DFT results

We ran r2SCAN on AlPdY4 [#216] (remark: metallic, and in good metals electrons carry most of the heat) and found that its electronic thermal conductivity by Wiedemann Franz at 300 K is 3.1 W/(m K), its bulk over shear modulus is 2.28, its longitudinal sound speed is 4.40 km/s, its transverse sound speed is 2.31 km/s, its mean sound speed is 2.59 km/s, its Debye temperature is 259 K and its minimum lattice thermal conductivity is 0.57 W/(m K).
When Al2ScSi2 [#164] is calculated with r2SCAN (remark: metallic, and in good metals electrons carry most of the heat), the electronic thermal conductivity by Wiedemann Franz at 300 K is 47 W/(m K), the bulk over shear modulus is 1.85, the longitudinal sound speed is 7.32 km/s, the transverse sound speed is 4.10 km/s, the mean sound speed is 4.56 km/s, the Debye temperature is 514 K and the minimum lattice thermal conductivity is 1.2 W/(m K).